Calculated properties

Calculations on Ga substituting for B in Pt3B [P2221] (1 in 8) with r2SCAN yield a lattice parameter a of 3.856 Å, a b-axis lattice constant of 7.333 Å, a unit-cell parameter c of 4.008 Å, a mean distance between the dopant and its 6 nearest neighbours of 2.423 Å and a relative change in volume per atom of 2.763 %.
With r2SCAN, we obtain for monoclinic AgCNS a heat of formation of 0.16 eV per atom. As measured, it has a formation enthalpy of 21 kcal/mol (thiocyanate, 298 K).
Calculations on a neutral Ni-site vacancy (V(Ni)) (site 3 of 7) in CoNi7Ge4 [Pm, #6] (24-atom cell) with r2SCAN+rVV10 yield a density of states within about 0.4 eV of the Fermi energy of 0.492 states/eV per atom.
With r2SCAN+rVV10, we obtain for Ga at the Zn position (Ga(Zn)) (site 1 of 2) in Sn3ZnO4 [Amm2, #38] (1 in 4) a net spin magnetization integrated over the cell of 1 μB and a maximum site-projected spin moment of 0.159 μB.
With r2SCAN+D3(BJ)-ATM, we obtain for TiPt3S8 [P-3m1, #164] a theoretical largest spacing between adjacent energy levels near the Fermi level of 0.311 eV and a theoretical occupied-unoccupied gap of 0.311 eV.
With r2SCAN, we obtain for Nb8Cu3NiAl12 [R-3m, #166] a volume per atom of 15.0 Å^3/atom.
With r2SCAN, we obtain for the ordered Zr0.5Ti0.5N(10-10) surface [P-3m1, #164] (3.6 Å film) a mean nearest-neighbor separation of 1.999 Å, a film thickness measured between the outermost atomic centers of 3.810 Å and a shortest interatomic distance of 1.848 Å.
Calculations on CuHg2BSe2S2 [P1, #1] with HSE06 (remark: doubtful: it includes the strain energy of another functional's geometry) yield a ΔH_mix relative to CuHg2BS4 (I-4) and CuHg2BSe4 (I-4) of 0.751 meV/atom.
Calculations on the AuAg2Sn4(001) surface [C2/m, #12] (16.6 Å film) with SevenNet-0 (machine-learned potential) yield an E_surf of 0.45 J/m².
With r2SCAN, we obtain for the Cd3O2Cl2(010) surface [P2_1/c, #14] (10.1 Å film) an ionization potential of 6.37 eV.
With PBEsol, we obtain for the (001) surface of Ti4GaS8 [F-43m] (4.9 Å film) an E_surf of 0.44 J/m².
With HSE06, we obtain for a neutral Ag-site vacancy (V(Ag)) in AgTeF6 [Fm-3m, #225] (32-atom cell) a density of states within about 0.4 eV of the Fermi energy of 0.189 states/eV per atom.
Calculations on Pd2Ni3 [R-3m, #166] with vdW-DF2 yield a density of states within about 0.2 eV of the Fermi energy of 1.552 states/eV per atom, a spin polarization around the Fermi energy of -65.96 % and a maximum site-projected spin moment of 0.703 μB.
With SevenNet-l3i5 (machine-learned potential), we obtain for HfTi3Zr8N4 [C2/m, #12] an arithmetic mean of the Voigt and Reuss shear moduli of 50.66 GPa, a Young's modulus E in the Hill approximation of 134.6 GPa, a maximum zone-centre phonon frequency ω_max of the modelled cell of 611.4 cm⁻¹, a ΔH_mix relative to HfZr2N (Immm) and TiZr2N (Immm) of 8.409 meV/atom, a Poisson's ratio ν_H in the Hill approximation of 0.329 and a speed of sound (longitudinal, polycrystalline) of 5.453 km s⁻¹.
Calculations on the NiPtBi2(10-10) surface [P-3m1, #164] (11.1 Å film) with r2SCAN+rVV10 yield an E_surf of 0.91 J/m².
Calculations on Sr at the La position (Sr(La)) in CsRbLa2O4 [P-6m2, #187] (1 in 8) with r2SCAN+D3(BJ) (remark: doubtful: it includes the strain energy of another functional's geometry) yield a substitution energy of 3.88 eV.
Calculations on Nb substituting for Mg in Mg2C [Fm-3m] (1 in 32) with r2SCAN yield a substitution energy of 2.00 eV.
Calculations on a neutral Cu-site vacancy (V(Cu)) in Ca5Cu2Cd [I4/mcm, #140] (32-atom cell) with r2SCAN+D3(BJ)-ATM+SOC yield a density of states within about 0.4 eV of the Fermi energy of 0.703 states/eV per atom.
With PET-MAD-S 1.6 (machine-learned potential), we obtain for Ga5AlP4Sb2 [Cm, #8] a heat of formation of -0.36 eV per atom.
Calculations on the Ca3RhCu(100) surface [Pmmn, #59] (12.6 Å film) with SOGGA (remark: doubtful) yield a density of states within about 0.2 eV of the Fermi energy of 0.603 states/eV per atom.
With r2SCAN, we obtain for Cl substituting for C in Zr4SiC2 [Cmcm] (1 in 8) a lattice parameter a of 3.497 Å, a b-axis lattice constant of 11.25 Å, a unit-cell parameter c of 11.77 Å, a mean distance between the dopant and its 6 nearest neighbours of 2.536 Å and a relative change in volume per atom of 2.101 %.
Calculations on Na2LiCa6N3Te3 [C2/m, #12] with HSE06 yield a mass per unit volume of 3.686 g/cc, a mean nearest-neighbor separation of 2.517 Å, a lattice parameter a of 11.46 Å, a b-axis lattice constant of 6.850 Å, a unit-cell parameter c of 8.251 Å and a β angle of the conventional unit cell of 92.94 degrees.
With r2SCAN, we obtain for the Nb2O3(110) surface [C2/c, #15] (8.8 Å film) a density of states within about 0.2 eV of the Fermi energy of 0.340 states/eV per atom.
With r2SCAN, we obtain for the CaZn2GaSi(100) surface [I-4m2, #119] (4.0 Å film) a theoretical band gap E_g of 0.00 eV.